First-principles data

Compound & Symmetry & Case & Functional & Remark & Result \\
\hline
orthorhombic TiZr$_{2}$Ag & Cmmm & - & DFT (PBEsol) & - & D(E) averaged from about 0.4 eV below to about 0.4 eV above E$_{F}$ 0.869 states/eV per atom; max. Γ phonon freq. (computed cell) 247.9 cm^-1 \\
trigonal HgZn$_{5}$S$_{5}$Se & P3m1 & - & CAM-B3LYP & - & computed energy gap 4.56 eV \\
trigonal HfSn$_{2}$Te$_{6}$ & P-3m1 & +1% biaxial strain in the (0001) plane & DFT-LDA & - & D(E) averaged from about 0.2 eV below to about 0.2 eV above E$_{F}$ 0.381 states/eV per atom \\
LaIrAl & P-62m & - & vdW-DF-cx & doubtful: it includes the strain energy of another functional's geometry & E$_{form}$ -0.77 eV atom⁻¹ \\
rhombohedral CaBa$_{2}$Br$_{6}$ & R-3m & - & rVV10 & - & wavenumber of the lowest-lying optical phonon at the Brillouin zone centre (negative if imaginary) 22.18 cm^-1 \\
monoclinic K$_{2}$Li$_{2}$PtO$_{4}$ & C2/m & +0.5% uniaxial strain along [001] & r2SCAN meta-GGA & - & wavenumber of the lowest-lying optical phonon at the Brillouin zone centre (negative if imaginary) 90.61 cm^-1 \\
RbSiH2 & C2 & - & DFT (PBEsol) & - & cell volume per atom 23.1 A^3/atom \\
hexagonal SrPtO$_{3}$ & P6$_{3}$mc & on the lattice of SrNiO3 & TPSS & - & computed direct band gap 0.633 eV \\